Simulation summary

crystal; space group; system; method; remark; result
monoclinic hafnia; -; defect pair of tantalum on the hafnium site and barium on the hafnium site (Ta(Hf)–Ba(Hf)), charge 0, spin 1/2, about C1 symmetry, nucleus: Hf with 7 O at 2.03 to 2.23 Å, 2.16 Å from the atom with the most spin; PBEsol on HSE06 geometries; this charge is never the stable one; ∫(ρ↑ − ρ↓) dV over the atom's Voronoi cell -0.005 electrons
bare InP(110); -; "C atom (bonded to H, 2 C and Hf; one of 5 alike) of intact adsorbed HfCp(NMe2)3, coverage 0.68 per nm²"; r²SCAN on r²SCAN+rVV10 geometries; -; "Bader effective charge of carbon in the ground state -0.15 e; Q_Bader of C (final state, incl. core-hole charge) -1.27 e; extra electrons in the adsorbate's Bader volumes with the core hole relative to the ground state (overestimate of charge transfer) 0.13; highest minus lowest initial-state C 1s core-level shift (CLS) among like atoms 0.22 eV"
α-cristobalite SiO2(101) with 4.9 single silanols per nm²; -; "surface O atom (bonded to H and Si, and to Mn of the adsorbate; level with the adsorbate-free surface's top heavy atom) beside the adsorbed product of the step O-Mn(EtCp)* + HCOOH → O-Mn(O2CH)* + EtCpH (earlier: Mn(EtCp)2 binds at O-H and loses EtCp as EtCpH), coverage 0.61 per nm²"; PBEsol ΔSCF on r²SCAN+rVV10 geometries; "its lab check passed, but had no case like this; the product may have lower forms"; "O 1s binding energy (referenced to the vacuum level of the adsorbate-free surface, calibrated to one measured line) 539.08 eV; EB(O 1s) − EB(substrate O 1s) 1.14 eV"
CH3O adsorbed on Ru(10-15) precovered with 1.2 dmpd per nm²; -; 1.69 nm² cell, dmpd: 2,4-dimethylpentadienyl; rev-vdW-DF2; this method missed its lab check on clean surfaces; formation energy referenced to gas-phase CH₄, H₂O and H₂ 0.10 eV
amorphous Al2O3 with 7.2 F per nm²; -; "surface Al atom (bonded to 4 O and F, and to F of the adsorbate; 3.2 Å below the adsorbate-free surface's top heavy atom) beside reacted F2 (split into 2 × F (on Al)), coverage 0.90 per nm²"; PBEsol ΔSCF on r²SCAN+rVV10 geometries; "its lab check passed, but had no case like this; one small patch, and a learned potential made the glass; the surface is metastable, as it has a lower form; other products may be lower"; EB(Al 2p3/2) − EB(substrate Al 2p3/2) -0.26 eV
Ti₂AlC; #194; scandium diffusion via vacancies, substituting for Al, as a complex with a vacant Al site; optB86b-vdW on r²SCAN geometries; "the same calculation in r2SCAN missed its lab check; a structure wasn't relaxed in its final electronic state"; extrinsic diffusion activation energy (fixed vacancy concentration) 0.95 eV
O2 adsorbed on Ir(111) precovered with 2.5 Me-amd per nm²; -; 1.61 nm² cell, Me-amd: N,N'-dimethylacetamidinate; rev-vdW-DF2; an adsorbed state may be short-lived; "q_ads (Bader) -0.84 e; ΔWF on adsorption 0.08 eV; largest harmonic frequency of the adsorbed species 609 cm-1"
Si on Ga's site with added H near the interface of Al2O3 on GaN(0001); -; Al₂O₃/GaN interface 1, gallium-polar (0001) orientation of the GaN, 0.9 Å into the GaN; HSE; "one site in one model; the passivant doesn't stay bonded at the defect"; net spin magnetic moment in charge state +2 0.00 μ_B
ordered Hf₀.₅Zr₀.₅O₂; #7; defect pair of yttrium on the zirconium site and aluminum on the zirconium site (Y(Zr)–Al(Zr)), alloy with ordered site occupancies, energetically preferred defect structure taken separately for each charge; r²SCAN; "the pair may not be bound; not checked against measurements"; "minimum principal component of the elastic dipole tensor, charge state -2, Fermi level at the valence band maximum (positive for expansion) -0.5 eV; median eigenvalue of Pij for q = -2 and EF = Ev (positive = lattice expansion) 2.5 eV; largest principal value of the elastic dipole tensor in charge state -2 with the Fermi level at the VBM (positive for lattice expansion) 15.0 eV"
zinc oxide; -; phosphorus on the oxygen site (P(O)), total magnetization (μB): 0 for q = +7, 1 for q = +6; HSE; "it has rearranged away from the named sites; the same atoms are lower as another defect; an unsure charge correction"; "transition level (7+/6+) above Ev 0.25 eV; transition level (7+/6+) below Ec 2.29 eV"
adlayer of cod on Al/Cu-terminated θ-CuAl2(101); -; 1.88 nm² cell, cod: 1,5-cyclooctadiene; rev-vdW-DF2; "not checked against measurements; a forced packing, past saturation"; mean adsorption energy per adsorbate at 4.3 per nm² (negative values mean binding) 0.11 eV
initially clean Al(111) surface with Br at a coverage of 7.3 × 10¹⁴ cm⁻²; -; recoil ejection of AlBr2 from the surface, entire AlBr₂ fragment knocked perpendicularly away from the surface, initially held by 2 Al–Br bonds with its Al atom 1.27 Å lower than the highest atom, lateral cell area 0.83 nm², 0 K; PBEsol on r²SCAN geometries; the same calculation in r2SCAN missed its lab check on differences between elements' cohesive energies; frozen-fragment dissociation energy for loss of neutral AlBr₂ 3.19 eV